amorphous In-Zn oxide (In:Zn = 1:1), O atom (bonded to 4 In; 3.13 Å from the defect) at an O vacancy with one H 2.2 Å away (charge -1; as H on metal; the missing O was bonded to 2 In and 1 Zn; the metals nearest to the vacant site are Zn at 1.7 Å, In at 1.7 Å, In at 1.9 Å, Zn at 3.1 Å and Zn at 3.5 Å) by LAK on r2SCAN geometries (remark: such values missed their lab check; a learned potential made the glass; it may ionize in a larger cell; metals trap two of the electrons, and in HSE06 such forms are almost never as stable as charge +1) => C_Q(¹⁷O) -0.68 MHz
free sheet of graphene, one impact of a neutral 25 eV Ar atom, incident along the normal, aimed at a point 0.1 Å from the highest C atom, on a line that passes 0.10 Å from C at the top and 1.36 Å from C at the top, slab at 0 K by r2SCAN molecular dynamics (remark: one trajectory, not a mean) => kinetic energy of the remaining atoms at the end of the simulation (173 fs) 6.02 eV, end-of-run PE gain (after 173 fs) 14.83 eV, energy dissipated by the damping representing the surrounding solid by the end of the 173 fs run 2.60 eV
2H-aluminum nitride, Si–vacancy defect pair (Si(Al)–Va(N)), charge -3, spin 1/2, about Cs symmetry, nucleus: Al with 4 N at 1.81 to 1.93 Å, 3.24 Å from the atom with the most spin, mean of 2 alike by DD-PBE0 on HSE06 geometries => ²⁷Al C_Q -9.43 MHz, ∫(ρ↑ − ρ↓) dV over the atom's Voronoi cell -0.001 electrons
SiH(CH3)3* → Si(CH3)3* + H* on Ir(111) already carrying 7.8 × 10¹⁴ Cl adatoms/cm², 1.03 nm² cell by r2SCAN+rVV10//rev-vdW-DF2 (remark: the same calculation in rev-vdW-DF2 missed its lab check on clean surfaces' barriers; the search may have missed a lower arrangement of the layer) => transition-state energy relative to the adsorbed reactant 0.26 eV
calcium and niobium co-doped HfO2, antipolar orthorhombic phase (Pbca), at 6.25% and 12.5% of cation sites, respectively, stress-free, one quasi-random Hf26Nb4Ca2O64 cell by r2SCAN+rVV10 (remark: not checked against measurements) => E − E_Pca2_1 -17.2 meV per formula unit
low-cristobalite SiO2 (101) facet terminated by single silanols at 4.9/nm², C atom (in a molecule with no bond to the surface; bonded to H and 2 C; one of 2 alike) of intact adsorbed Pd(acac)2, coverage 0.61 per nm² by r2SCAN ΔSCF on r2SCAN+rVV10 geometries (remark: its lab check passed, but had no case like this) => C 1s core-level binding energy (CLBE, from the surface's pre-adsorption vacuum level, aligned to one measured peak) 290.00 eV
AlH(CH3)2Cl* + Cu* → AlH(CH3)Cl* + Cu(CH3)* step on Al/Cu-terminated η2-phase CuAl(001) in the b < c < a axis setting by r2SCAN+rVV10//rev-vdW-DF2 (remark: the same calculation in rev-vdW-DF2 missed its lab check; the saddle is only one stage's, and another may be higher; DFT didn't follow the whole path) => E_TS − E_IS, with the reactants adsorbed separately as the initial state 0.61 eV
amorphous In-Ga-Zn-O (In:Ga:Zn = 1:1:4), Zn atom (bonded to 4 O; 3.41 Å from the defect) at interstitial H (charge -1; as H on metal; nearest metals Zn at 1.6 Å, Zn at 1.8 Å, Zn at 2.7 Å, Zn at 3.0 Å and Ga at 3.1 Å) by HSE06 on r2SCAN geometries (remark: such values missed their lab check; a learned potential made the glass; usually not the lowest form at this charge) => nuclear quadrupole coupling constant C_Q of ⁶⁷Zn -22.9 MHz
Al3Sc [Pm-3m], Si on Sc's site at the coherent twin boundary on (111), a mirror twin by PBEsol on rescaled r2SCAN geometries (VASP) (remark: not checked against measurements; the reference site may not be converged) => E_seg at the site nearest the fault plane, negative for binding -0.152 eV
initially bare rutile-phase SnO2(110) with O replaced by F (2 F per O) at an areal density of 2.3 O nm⁻², reaction O(surface) + 2 HF(g) → 2 F(surface) + H2O(g), 1.29 nm² cell by RPBE//r2SCAN+rVV10 (remark: not checked against measurements; sensitive to the slab's thickness) => mean ΔE_rxn from zero up to this coverage -1.47 eV, ΔE_r averaged over the coverage interval starting at 1.6 nm⁻² and ending at this coverage -1.31 eV
perovskite PbTiO3, (111) film at +2% biaxial strain, space group Cm, pseudocubic axes a ≤ b ≤ c by PBEsol on r2SCAN+rVV10 geometries (remark: not checked against measurements) => average oxygen Born charge along a -3.23 e, mean Born charge of oxygen in the b direction -3.23 e, site-averaged BEC of O along c -2.98 e
Si0.5Ge0.5(100), with OH on each dimer's Si and H on its Ge, on alternate sides of the row, reaction O-H* + Si2Cl6 → O-Si(SiCl3)Cl2* + HCl (first ligand exchange; SiCl3 = trichlorosilyl), 1.22 nm² cell by transition-state theory on ωB97M-V//r2SCAN+rVV10 with a CCSD(T) cluster correction (remark: r2SCAN+rVV10 missed its lab check on barriers; one random arrangement of the alloy) => log10 of the reaction rate per free site in s⁻¹ from the gas at 1 Torr and 100 °C -1.6, log10 of the reaction rate per free site in s⁻¹ from the gas at 1 Torr and 200 °C -1.4, log10 of the reaction rate per free site in s⁻¹ from the gas at 1 Torr and 300 °C -1.3, log10 of the reaction rate per free site in s⁻¹ from the gas at 1 Torr and 400 °C -1.2, base-10 logarithm of the rate constant (s⁻¹) at 100 °C, with the adsorbed state as the initial state 3.5, base-10 logarithm of the rate constant (s⁻¹) at 200 °C, with the adsorbed state as the initial state 5.2
a-HfO2-coated WS2 monolayer, Hf atom (bonded to 7 O at 2.03 to 2.26 Å; 2.7 Å from the defect's centre; 4.8 Å into the amorphous HfO2 from the interface) at interstitial H (charge +1; 5.8 Å into the amorphous HfO2 from the interface) in a stack by PBEsol ΔSCF on HSE06+D3(BJ) geometries (remark: atoms' shifts narrowly missed their lab check; one small model of the interface; the frozen core made Hf's shifts 21% too large in test molecules) => Hf 4f CLS vs. the same atom with the defect absent 0.35 eV, Hf 4f initial-state shift referenced to the same atom without the defect 0.34 eV, final-state (screening) contribution to the Hf 4f binding energy shift relative to the same atom in the defect-free structure 0.01 eV
RuO4 on Si(110) terminated by one H atom per surface Si atom, coverage 0.80 per nm², intact by r2SCAN+rVV10 (remark: at best metastable, as a reacted form is lower in r2SCAN+rVV10; a bond of the surface opens) => shortest O_ads–Si_surf bond distance 1.70 Å, largest change in Ru–O bond distance upon adsorption 0.218 Å
pristine Al(111), O atom (in CO; bonded to C) of reacted CO2 (split into O (on Al) and CO (on Al)), coverage 0.91 per nm² by RPBE ΔSCF on r2SCAN+rVV10 geometries (remark: not checked against measurements; other products may be lower) => O 1s BE shift (after adding the work function of the surface without adsorbates, reference: O attached to C in CO2 vapor) -4.73 eV
amorphous In-Ga oxide (In:Ga = 1:5), O atom (bonded to 3 Ga; 1.87 Å from the defect) at interstitial H (charge -1; as a hydroxyl; nearest metals Ga at 2.5 Å, Ga at 2.5 Å, Ga at 2.6 Å, Ga at 2.6 Å and Ga at 3.0 Å) by r²SCAN (remark: not checked against measurements; a learned potential made the glass; metals trap two of the electrons, and in HSE06 such forms are almost never as stable as charge +1; without the cell's charged background, about 0.2 eV higher per unit of positive charge; with the core hole its sign may differ) => initial-state oxygen 1s core-electron binding energy minus its mean value in the film without defects 0.04 eV, O 1s BE shift (initial state only, same atom, defective minus pristine) 0.17 eV